- Ti4SbN2S in P-6m2: optB88-vdW heat of formation -1.48 eV per atom